{"compound": "alpha-Al2O3", "space_group": "R-3c", "system": "Zn on Al's site, charge +1, spin 1, about C3 symmetry, nucleus: Al with 6 O at 1.84 to 1.98 Å, 1.9 Å from the atom with the most spin, mean of 3 alike", "method": "r²SCAN on HSE06 geometries", "remark": "the isotropic part lacks core polarization", "²⁷Al isotropic hyperfine coupling constant [MHz]": -5.62, "axial part b of the aluminum-27 hyperfine interaction (A∥ = A_iso + 2b) [MHz]": 0.51}
{"compound": "elemental silicon (Si)", "space_group": "Fd-3m", "system": "one-dimensional strain normal to (100), laterally clamped", "method": "RPBE", "remark": "not checked against measurements", "σ_ideal (uniaxial strain, first true-stress peak) [GPa]": 25.6, "nominal tensile strain at the stress maximum [%]": 30}
{"compound": "platinum (Pt)", "space_group": "Fm-3m", "system": "freestanding 0.23-nm-thick (111)-oriented thin film, 1 monolayer, 300 K, transport along [10-1]", "method": "DFT-PBEsol", "remark": "not checked against measurements", "Sharvin conductance per unit width with EF shifted by -0.2 eV [G₀/nm]": 10.3, "Sharvin conductance per unit width with EF shifted by -0.1 eV [G₀/nm]": 8.61, "Sharvin conductance per unit width with EF shifted by +0.1 eV [G₀/nm]": 7.20, "Sharvin conductance per unit width with EF shifted by +0.2 eV [G₀/nm]": 6.48}
{"compound": "tantalum disilicide (TaSi2)", "space_group": "P6222", "system": "boron interstitial defect (B_{i})", "method": "DFT-r2SCAN", "defect relaxation volume (243-site supercell) [Å³]": 5.6, "d_min(defect–Si) [angstrom]": 2.01, "QTAIM charge of the B defect atom [e]": -2.37}
{"compound": "reduced-density amorphous InGaZnO4 (ρ = 5.24 g cm⁻³)", "system": "H atom (neighbours Ga at 1.55 Å (which has 3 O); nearest O at 2.70 and 2.79 Å) at an O vacancy holding two H (charge 0; as two H on metals; the missing O was bonded to 2 Ga and 1 Zn; nearest metals Ga at 1.9 Å, Zn at 2.1 Å, Ga at 2.2 Å, In at 3.4 Å and Ga at 3.7 Å)", "method": "DFT-r2SCAN", "remark": "such values missed their lab check, which had only other elements; a learned potential made the glass", "²H quadrupole coupling constant C_Q [MHz]": 0.075, "electric field gradient asymmetry parameter": 0.03}
{"compound": "GaN", "space_group": "P63mc", "system": "Zr on Ga's site at the I1 stacking fault on (0001), charge +1", "method": "DFT-r2SCAN", "remark": "not checked against measurements", "dopant segregation energy at the site closest to the fault plane, taken from the side of the polar fault with the lower dopant energy, negative values meaning segregation is favored [eV]": 0.034, "dopant segregation energy at the most favorable site near the fault, taken from the side of the polar fault with the lower dopant energy, negative values meaning segregation is favored [eV]": 0.006}
{"compound": "carborundum (SiC)", "space_group": "P63mc", "system": "Sb_Si at a triple Shockley stacking fault (3SSF) of type (5,3) on (0001), 4H, Zhdanov symbol read toward the Si-face, q = +1, referenced to its hexagonal site in bulk on the low-energy side of the polar stacking fault", "method": "PBEsol on rescaled r²SCAN geometries (VASP)", "remark": "not checked against measurements; uncertain by about 0.01 eV from the potential step across the fault", "site energy at 0.9 Å from the fault center toward the anion face (cubic stacking) [eV]": 0.181, "E_site at d = 1.6 Å from the fault center (cation-face side, hexagonal layer) [eV]": 0.193, "site energy at 3.5 Å from the fault center toward the anion face (cubic stacking) [eV]": 0.112}
{"compound": "α-cristobalite SiO2(101) with 4.9 Q³ silanols/nm²", "system": "Cl atom (bonded to Al; accepting an H bond from O; one of 2 alike) of intact adsorbed AlMeCl2, coverage 0.61 × 10¹⁴ cm⁻²", "method": "HSE06 ΔSCF on r²SCAN+rVV10 geometries", "remark": "not checked against measurements", "core-level Cl 2p3/2 binding-energy shift (relative to Cl bonded to Al in gaseous AlMeCl2) [eV]": -1.11}
{"compound": "the reaction HF* → F* + H* on Mo(110) precovered with 10.7 F per nm²", "system": "1.12 nm² cell", "method": "RPBE//rev-vdW-DF2", "remark": "the layer has a lower arrangement that the search missed; the layer rearranges into a higher form than its reference, and a lower one may exist; any barrier to entering the layer is left out", "apparent activation barrier, referenced to the gas-phase reactant [eV]": 0.41}
{"compound": "clean (111) surface of copper", "system": "surface Cu atom (bonded to 9 Cu, and to Si of the adsorbate; level with the adsorbate-free surface's top heavy atom; one of 2 alike) beside reacted SiH2I2 (split into H2ISi (on Cu) and I (on Cu)), coverage 1.14 × 10¹⁴ cm⁻²", "method": "r²SCAN on r²SCAN+rVV10 geometries", "remark": "other products may be lower", "ground-state partial charge on Cu from Bader analysis [e]": 0.01, "Cu Bader charge (core-hole state, incl. hole charge) [e]": 0.51, "difference between the highest and lowest initial-state Cu 2p3/2 shifts of like atoms [eV]": 0.34}
{"compound": "free-standing (110) slab of monoclinic (P21/c) HfO2 with 8 cation layers", "system": "O → 2 F substitution, 2 per 38 Å² on each side", "method": "one-shot HSE06 on r²SCAN+rVV10 orbitals and geometries", "remark": "this method missed its lab check; the k-mesh can miss a band edge", "IP (bulk VBM, average of both sides) [eV]": 10.57}
{"compound": "monoclinic ZrO2", "space_group": "P21/c", "system": "C on O's site next to interstitial H, charge +3, at a 3-fold site of O, C1 symmetry, local vibrational mode: the highest of 5, mainly a stretch of C-H", "method": "DFT-r2SCAN", "fraction of the mode's kinetic energy localized on the defect's H atom": 0.93, "fraction of the mode's kinetic energy localized on the defect's C atom": 0.07}
{"compound": "V_O with added N near the a-HfO2/a-In3GaZn2O8 interface", "system": "depth in a-In3GaZn2O8 = 2.9 Å, relative to interface 1", "method": "DFT-HSE06", "remark": "one site in one model; its depth differs with its charge; this method missed its lab check", "isotropic HFCC (14N) of the atom with the largest spin population, charge state +4 [MHz]": 49.4}
{"compound": "saddle point for the gas-phase RhCl(CO)2 + SiH2I2 → RhI(CO)2 + SiH2ClI ligand-exchange reaction", "system": "on the singlet potential energy surface", "method": "ωB97X-D3(BJ)", "breaking Rh–Cl bond length [angstrom]": 2.37, "Rh-Cl Mayer bond order (breaking bond)": 0.49, "breaking Si–I bond length [angstrom]": 2.73, "Si-I Mayer bond order (breaking bond)": 0.65, "Rh-I distance (forming bond) [angstrom]": 2.59, "Mayer bond order between the bond-forming Rh and I atoms": 0.65}
{"compound": "gas-phase dissociation GeH(OMe)⁺ → Ge(OMe)⁺ + H", "method": "ωB97M-V//ωB97X-D3(BJ)", "remark": "not checked against measurements", "reaction energy for dissociation at 0 K [eV]": 0.54}
{"compound": "a Si dangling bond (backed by three C) near the interface of Al2O3 on 4H-SiC(0001)", "system": "0.8 Å into the 4H-SiC from interface 1, the Si face, (0001), of 4H-SiC against Al2O3, total charge 0, reaction: Si• + HF → Si-F + H", "method": "RPBE", "remark": "one path at one site in one model; not checked against measurements", "relative energy of the initial state (zero: separated neutral dangling bond and HF gas molecule) [eV]": 0.30, "ΔEFS vs. DB⁰ + HF(g) [eV]": 0.36, "ΔE(∞), reactants and products each at infinite separation [eV]": -0.25}
{"compound": "C2/m β-Ga2O3 with 4.17% Si-for-Ga substitution (1.6×10²¹ dopants per cm³)", "system": "charge-neutral periodic doping, site bonded to 4 oxygen atoms, cell fixed to the undoped r2SCAN lattice, dopant site symmetry m, no spin-orbit interaction", "method": "HSE06 on r²SCAN geometries", "remark": "not checked against measurements", "EF − EC (rigid-band approximation, undoped host at the same electron concentration) [eV]": 1.371, "g(EF) of the undoped host in the rigid-band model at equal electron concentration [per eV per cm³]": 2.2e+21}
{"compound": "Ta(HCl)N adsorbed on the nitrogen-terminated (10-11) face of epsilon-phase TaN", "method": "rev-vdW-DF2", "remark": "some starts fell apart, so it may be short-lived", "shortest Ta–N bond length between adsorbate and surface [angstrom]": 2.16, "minimum Ta(ads)-Ta(surf) bond distance [angstrom]": 2.67, "shortest N–Ta bond length between adsorbate and surface [angstrom]": 2.07, "Ta–Cl bond distance in the adsorbate [angstrom]": 2.70, "Cl–H bond distance in the adsorbate [angstrom]": 1.30, "Ta–N bond distance in the adsorbate [angstrom]": 1.89}
{"compound": "anatase-phase TiO2 in which 1 Ba and 2 Ta replace Ti atoms in a cell of 8 formula units", "system": "energetically most favorable arrangement found, stress-free cell (P2), referred to ideal anatase axes with a ≤ b, mechanically clamped single-domain response at 0 K", "method": "DFT (LDA)", "remark": "the same calculation in r2SCAN+rVV10 missed its lab check", "effective k value along b over ±1 MV/cm": 35.8, "induced polarization ΔPb at 1 MV/cm (E ∥ b, polarity with the weaker response) [μC/cm2]": 3.02, "charged energy density for a b-axis field of 1 MV/cm with the dielectrically stiffer polarity [J/cm³]": 1.50, "change in polarization on applying 1 MV/cm along the softer of the ±b directions [μC/cm2]": 3.14, "stored energy density at 1 MV/cm along the b axis for the softer field polarity [J/cm³]": 1.58}
{"compound": "Cl substituting for one Al atom at a depth of 4.0 Å in Al-terminated Al3Ti(110)", "method": "r²SCAN+rVV10 on rescaled rev-vdW-DF2 geometries", "remark": "the same calculation in rev-vdW-DF2 missed its lab check on pure metals", "E_f(Cl_Al) vs. HCl(g) − 0.5 H2(g) and solid Al [eV]": 1.75}
{"compound": "a-InZnO (In:Zn = 1:5)", "system": "O atom (bonded to 2 In and 2 Zn at 2.05 to 2.26 Å), quenched structure 2, no defects", "method": "DFT-r2SCAN", "remark": "such values missed their lab check; a learned potential made the glass", "electric quadrupole coupling constant C_Q of the O-17 nucleus [MHz]": 2.98, "electric field gradient asymmetry parameter": 0.84}
{"compound": "lanthanum- and germanium-doped Pca2_1 HfO2 with the two dopants on 12.5% and 6.25% of the cation sites respectively and 3.12% of the O sites vacant for charge compensation", "system": "mechanically free, single Hf26La4Ge2O62 SQS, monodomain, long axis as 1, polarization as 3, sign of P taken from the fluorite reference", "method": "DFT-PBEsol", "remark": "not checked against measurements; the polar phase is strongly distorted", "piezoelectric coefficient e33 [C m⁻²]": -0.98, "piezoelectric coefficient e31 [C m⁻²]": -1.31, "piezoelectric coefficient e32 [C m⁻²]": -0.48, "piezoelectric coefficient e15 [C m⁻²]": -0.12, "piezoelectric coefficient e24 [C m⁻²]": 0.75}
{"compound": "amorphous In-Ga-Zn-O (In:Ga:Zn = 1:3:2)", "system": "O atom (of a hydroxyl; neighbours Zn at 2.01 Å (which has 4 O), Ga at 2.03 Å (4 O); H at 0.984 Å; 0.98 Å from the defect) at interstitial H (charge -1; as a hydroxyl; nearest metals Zn at 2.6 Å, Ga at 2.6 Å, Ga at 2.7 Å, In at 3.3 Å and In at 3.3 Å)", "method": "LAK ΔSCF on r²SCAN geometries", "remark": "a learned potential made the glass; metals trap two of the electrons, and in HSE06 such forms are almost never as stable as charge +1; without the cell's charged background, about 0.2 eV higher per unit of positive charge", "O 1s BE shift vs. mean O BE of the defect-free film [eV]": 1.03}
{"compound": "clean (0001) surface of ruthenium", "system": "surface Ru atom (bonded to 2 H and 9 Ru; level with the adsorbate-free surface's top heavy atom) beside reacted SiH3(NEt2) (split into C4H10NSi (on Ru) and 3 × H (on Ru)), coverage 0.99 × 10¹⁴ cm⁻²", "method": "r²SCAN+rVV10", "remark": "other products may be lower", "length of the shortest ruthenium–hydrogen bond [angstrom]": 1.90, "longest Ru-H bond distance [angstrom]": 1.92, "shortest Ru–Ru bond length [angstrom]": 2.59, "longest Ru–Ru bond [angstrom]": 2.81}